Crystal & System & Method & Remark & Result \\
\hline
interstitially incorporated O$_2$ molecule in underdense amorphous InGaZnO$_4$ (density 5.24 g cm⁻³) & average over sites adjacent to voids & HISS & a learned potential made the glass; not checked against measurements, and a related check on crystals missed & (0/2-) thermodynamic transition level below the conduction band edge 0.73 eV; (0/-) thermodynamic transition level below the conduction band edge 0.73 eV; (-/2-) thermodynamic transition level below the conduction band edge 0.71 eV \\
single Ru atom inserted into an organosilicate glass network (SiCOH) with a 2:3 ratio of methyl groups to Si atoms & defect charge +2, E$_F$ at mid-gap, mean over cells (lowest-energy site in each) & PBEsol on r²SCAN geometries & not checked against measurements; the glass is a bond-switching model & solution energy relative to bulk Ru 8.01 eV; incorporation energy relative to an isolated Ru atom 0.25 eV \\
Si-Si oxidation in the SiH$_2$(OH)-Si(SiH$_3$)$_3$ silicon cluster model by H$_2$O$_2$(aq) & with 3 extra water molecules treated explicitly, 1 mol L⁻¹ etchant, oxidation via a multistep mechanism & ωB97M-V/SMD//B3LYP-D4 & this method missed its lab check; a structure keeps a stray imaginary mode & relative free energy ΔG of the adduct IM1 at 25 °C (separated reactants taken as zero) 70.8 kJ mol⁻¹ \\
clean Pt(111) vs. SiOCH modelled as methylated a-SiO$_2$ with 2.8 Si-CH$_3$/nm² and 1.4 OH/nm² & initial uptake of tricarbonyl(2,3-dimethylbutadiene)ruthenium with no inhibitor, precursor pressure of 10 Pa & transition-state theory on r²SCAN+rVV10 (no better than guessing on published processes) & this method missed its lab check on sticking probabilities; first steps on ideal surfaces, not a film's selectivity; one patch of a glass that a learned potential made; the slab may have a lower form; this approach missed its lab check on selectivity; uptake on Pt(111) may be too high; uptake on SiOCH may be too low & log10(R_Pt(111)/R_SiOCH) for uptake at 150 °C 13.3 \\
fcc Ni & substitutional Nb atom (Nb$_{Ni}$) & RPBE & this method missed its lab check & relaxation volume ΔV$_{rel}$ 6.3 Å^3; strain derivative of the formation energy under tensile biaxial strain in the (111) plane -101 meV/%; slope of defect formation energy vs. axial tensile strain, uniaxial stress in the [100] direction -20 meV/% \\
isolated neutral Li–Co atom pair & state: lowest found, energy reference: free atoms & scalar-relativistic CCSD(T) & not checked against measurements & pair potential V(r) at r = 0.07 Å 10047.1 eV; pair potential V(r) at r = 0.1 Å 5903.7 eV; pair potential V(r) at r = 0.125 Å 4138.7 eV; pair potential V(r) at r = 0.15 Å 3041.3 eV; pair potential V(r) at r = 0.2 Å 1771.7 eV; pair potential V(r) at r = 0.25 Å 1093.7 eV \\
formation of the SiHBrI⁺/I⁻ ion pair in electron collisions with free SiHBrI$_2$ molecules & - & ωB97M-V//ωB97X-D3(BJ) & not checked against measurements & thermodynamic threshold energy at 0 K 7.50 eV \\
isolated slab with 5 metal-atom layers built from bulk ferroelectric Pca21 HfO$_2$ in the (010) orientation & polar axis [001], no adsorbates & LDA on r²SCAN+rVV10 geometries & not checked against measurements; it may have no barrier to the lower form; only metastable & surface energy γ (mean of both faces) 2.3 J/m^2; energy above the bulk monoclinic (P21/c) polymorph 797.8 meV per cation; unsigned vacuum potential jump ΔV$_{vac}$ between opposite faces 0.03 eV \\